Calculations on the Ni/Si-terminated NiSi(010) surface with an adsorbed OH layer (lattice constants b < a < c) (cell cross-section 1.16 nm^2) with rev-vdW-DF2 (remark: not checked against measurements; at best metastable in rev-vdW-DF2; lies above a mixture of thinner and denser layers in rev-vdW-DF2) yield an average formation energy per adsorbate with respect to H2O and H2 gases, 7.8 adsorbates/nm² of -1.22 eV.